We ran PBE+D3(BJ) on ordered BeI0.5Br1.5 (space group Cm, No. 8) and found that its static dielectric constant ε0 is 4.